First-principles data

According to r2SCAN meta-GGA, Mg9In2Bi in P4/mmm has a Bi quadrupolar coupling constant CQ (absolute value) of 37.7 MHz and a highest ν_NQR(Bi) of 6.29 MHz. At the r2SCAN+U level, Cs2Ni3PdF12 in R-3m shows a Ni quadrupolar coupling constant CQ (absolute value) of 30.3 MHz and a highest ν_NQR(Ni) of 15.2 MHz. At the r2SCAN+rVV10 level, SrBiBS4 in C2/m shows a Bi quadrupolar coupling constant CQ (absolute value) of 478 MHz, a highest ν_NQR(Bi) of 77.8 MHz, a boron electric field gradient (Vzz) of 2.90 ×10²¹ V/m², an EFG asymmetry (B) of 0.00, a B quadrupolar coupling constant CQ (absolute value) of 2.84 MHz and a highest ν_NQR(B) of 1.42 MHz. According to r2SCAN meta-GGA, La12Ni6Ga in Im-3 has a Ni quadrupolar coupling constant CQ (absolute value) of 26.8 MHz, a highest ν_NQR(Ni) of 13.9 MHz and a gallium electric field gradient (Vzz) of 0.00 ×10²¹ V/m². According to r2SCAN meta-GGA, HfPt9Ga2 in P4/mmm has a Ga quadrupolar coupling constant CQ (absolute value) of 0.632 MHz and a highest ν_NQR(Ga) of 0.316 MHz. At the r2SCAN meta-GGA level, La2CoN2 in I4/mmm shows a Co quadrupolar coupling constant CQ (absolute value) of 20.3 MHz, a highest ν_NQR(Co) of 4.32 MHz, a nitrogen electric field gradient (Vzz) of -0.84 ×10²¹ V/m², an EFG asymmetry (N) of 0.22, a N quadrupolar coupling constant CQ (absolute value) of 0.414 MHz and a highest ν_NQR(N) of 0.333 MHz. At the r2SCAN meta-GGA level, Sr2CuAu6Sn in C2/m shows a Cu quadrupolar coupling constant CQ (absolute value) of 20.2 MHz, a highest ν_NQR(Cu) of 10.2 MHz, a tin electric field gradient (Vzz) of -7.84 ×10²¹ V/m² and an EFG asymmetry (Sn) of 0.66. At the r2SCAN meta-GGA level, TiVInC in P-6m2 shows a V quadrupolar coupling constant CQ (absolute value) of 1.51 MHz, a highest ν_NQR(V) of 0.323 MHz and a carbon electric field gradient (Vzz) of 0.02 ×10²¹ V/m². At the r2SCAN meta-GGA level, Ca2N2At in C2/c shows a N quadrupolar coupling constant CQ (absolute value) of 3.42 MHz, a highest ν_NQR(N) of 2.64 MHz, an astatine electric field gradient (Vzz) of 39.4 ×10²¹ V/m² and an EFG asymmetry (At) of 0.48. According to r2SCAN meta-GGA, Ba2SrBi6Ta6O27 in Immm has a Sr quadrupolar coupling constant CQ (absolute value) of 15.0 MHz and a highest ν_NQR(Sr) of 2.43 MHz. At the r2SCAN meta-GGA level, LiSc3Ru2 in P4/mmm shows a Ru quadrupolar coupling constant CQ (absolute value) of 51.0 MHz and a highest ν_NQR(Ru) of 15.3 MHz. At the r2SCAN+rVV10 level, CuC2O2N2H10Cl2 in P-1 shows an O quadrupolar coupling constant CQ (absolute value) of 14.9 MHz, a highest ν_NQR(O) of 3.99 MHz, a chlorine electric field gradient (Vzz) of 10.8 ×10²¹ V/m², an EFG asymmetry (Cl) of 0.48, a Cl quadrupolar coupling constant CQ (absolute value) of 21.3 MHz and a highest ν_NQR(Cl) of 11.0 MHz. At the r2SCAN meta-GGA level, MgNi2Sn in P63/mmc shows a Ni quadrupolar coupling constant CQ (absolute value) of 11.4 MHz, a highest ν_NQR(Ni) of 5.68 MHz, a tin electric field gradient (Vzz) of 23.9 ×10²¹ V/m² and an EFG asymmetry (Sn) of 0.00. At the r2SCAN meta-GGA level, LaNiPdZn in R3m shows a Ni quadrupolar coupling constant CQ (absolute value) of 13.7 MHz, a highest ν_NQR(Ni) of 6.84 MHz, a palladium electric field gradient (Vzz) of 11.3 ×10²¹ V/m², an EFG asymmetry (Pd) of 0.00, a Pd quadrupolar coupling constant CQ (absolute value) of 181 MHz and a highest ν_NQR(Pd) of 54.2 MHz. At the r2SCAN meta-GGA level, BaBiO2(NO3) in Cm shows a Bi quadrupolar coupling constant CQ (absolute value) of 408 MHz and a highest ν_NQR(Bi) of 67.2 MHz. At the r2SCAN meta-GGA level, ScTi2Ga2 in P4/mbm shows a Ti quadrupolar coupling constant CQ (absolute value) of 16.5 MHz, a highest ν_NQR(Ti) of 3.44 MHz, a gallium electric field gradient (Vzz) of 4.72 ×10²¹ V/m², an EFG asymmetry (Ga) of 0.68, a Ga quadrupolar coupling constant CQ (absolute value) of 19.5 MHz and a highest ν_NQR(Ga) of 10.5 MHz. At the r2SCAN meta-GGA level, BaNiP in P21/c shows a Ni quadrupolar coupling constant CQ (absolute value) of 13.6 MHz, a highest ν_NQR(Ni) of 6.87 MHz, a phosphorus electric field gradient (Vzz) of 2.46 ×10²¹ V/m² and an EFG asymmetry (P) of 0.64. According to r2SCAN meta-GGA, Cu4GaGe in Cmcm has a Ge quadrupolar coupling constant CQ (absolute value) of 25.1 MHz and a highest ν_NQR(Ge) of 4.09 MHz. At the r2SCAN meta-GGA level, Hf3ZrN in Immm shows a N quadrupolar coupling constant CQ (absolute value) of 0.163 MHz and a highest ν_NQR(N) of 0.149 MHz. At the r2SCAN meta-GGA level, Sr2Ca5Al2 in Cmce shows an Al quadrupolar coupling constant CQ (absolute value) of 6.61 MHz and a highest ν_NQR(Al) of 1.82 MHz. According to r2SCAN meta-GGA, NiCo2IrSe8 in P2/m has a Co quadrupolar coupling constant CQ (absolute value) of 18.0 MHz and a highest ν_NQR(Co) of 3.70 MHz. According to r2SCAN meta-GGA, CsCaCuH4 in P21/m has a Ca quadrupolar coupling constant CQ (absolute value) of 1.44 MHz, a highest ν_NQR(Ca) of 0.306 MHz, a copper electric field gradient (Vzz) of -1.78 ×10²¹ V/m², an EFG asymmetry (Cu) of 0.38, a Cu quadrupolar coupling constant CQ (absolute value) of 9.47 MHz and a highest ν_NQR(Cu) of 4.85 MHz. At the r2SCAN meta-GGA level, BaPt2Ge in Pnma shows a Ge quadrupolar coupling constant CQ (absolute value) of 29.1 MHz and a highest ν_NQR(Ge) of 4.83 MHz. According to r2SCAN meta-GGA, Ca2MgCu4 in I4/mcm has a Mg quadrupolar coupling constant CQ (absolute value) of 9.95 MHz, a highest ν_NQR(Mg) of 2.99 MHz, a copper electric field gradient (Vzz) of 3.28 ×10²¹ V/m², an EFG asymmetry (Cu) of 0.67, a Cu quadrupolar coupling constant CQ (absolute value) of 17.4 MHz and a highest ν_NQR(Cu) of 9.36 MHz. According to r2SCAN+rVV10, Sr4InS5 in I4 has an In quadrupolar coupling constant CQ (absolute value) of 14.3 MHz and a highest ν_NQR(In) of 2.38 MHz. According to r2SCAN meta-GGA, Ti2MoZn in P4/mmm has a Mo quadrupolar coupling constant CQ (absolute value) of 4.50 MHz, a highest ν_NQR(Mo) of 1.35 MHz, a zinc electric field gradient (Vzz) of -3.68 ×10²¹ V/m², an EFG asymmetry (Zn) of 0.00, a Zn quadrupolar coupling constant CQ (absolute value) of 10.9 MHz and a highest ν_NQR(Zn) of 3.26 MHz. At the r2SCAN+rVV10 level, ordered Sr0.5Ca0.5AgCl3 in R3 shows a Ca quadrupolar coupling constant CQ (absolute value) of 0.138 MHz and a highest ν_NQR(Ca) of 0.029 MHz. According to r2SCAN meta-GGA, CsSi3O6(OH) in P212121 has a H quadrupolar coupling constant CQ (absolute value) of 0.093 MHz and a highest ν_NQR(H) of 0.073 MHz. At the r2SCAN+U+rVV10 level, C6H10CoN2O8 in C2/c shows a Co quadrupolar coupling constant CQ (absolute value) of 151 MHz and a highest ν_NQR(Co) of 32.3 MHz. At the r2SCAN meta-GGA level, CaNi in Cmcm shows a Ni quadrupolar coupling constant CQ (absolute value) of 10.9 MHz and a highest ν_NQR(Ni) of 5.46 MHz. At the r2SCAN meta-GGA level, NaPt5Ge2 in Immm shows a Ge quadrupolar coupling constant CQ (absolute value) of 48.2 MHz and a highest ν_NQR(Ge) of 7.69 MHz. According to r2SCAN+rVV10, RbTiSe2S in P-1 has a Ti quadrupolar coupling constant CQ (absolute value) of 19.4 MHz, a highest ν_NQR(Ti) of 4.12 MHz, a sulfur electric field gradient (Vzz) of 1.51 ×10²¹ V/m², an EFG asymmetry (S) of 0.59, a S quadrupolar coupling constant CQ (absolute value) of 2.53 MHz and a highest ν_NQR(S) of 1.34 MHz.